Computed values

* Si(111) carrying a monolayer of OH, one on every top Si, one impact of a neutral 25 eV Ar atom, θ = 0°, aim point 0.1 Å from the topmost Si atom, impact parameters 0.70 Å to H at 2.1 Å above the top and 0.18 Å to O at 1.7 Å above the top, T = 0 K, depth positive below the host's topmost atom and negative above: r²SCAN molecular dynamics (remark: one trajectory, not a mean) nearest-neighbor distance of the projectile at t = 1.2 fs 2.96 angstrom, nearest-neighbor distance of the projectile at t = 7.1 fs 2.34 angstrom, nearest-neighbor distance of the projectile at t = 13 fs 1.80 angstrom, nearest-neighbor distance of the projectile at t = 20.3 fs 1.62 angstrom, nearest-neighbor distance of the projectile at t = 21.4 fs 1.61 angstrom, nearest-neighbor distance of the projectile at t = 44.6 fs 2.35 angstrom